Calculated properties

Task: estimate the DFT-r2SCAN result for trigonal Ba2CaSrTaNbO9 (space group P3m1, No. 156).
Answer: density 5.927 g/cm³, mean distance to the nearest neighbour 2.130 Å, lattice constant a 5.859 Å, lattice constant c 7.729 Å, mean distance from Ba to its 9 nearest neighbours 2.898 Å and mean distance from Ca to its 9 nearest neighbours 2.807 Å

Task: estimate the r²SCAN+D3(BJ)-ATM+SOC result for triclinic YVS4 (space group P-1, No. 2).
Answer: formation energy -1.5 eV/atom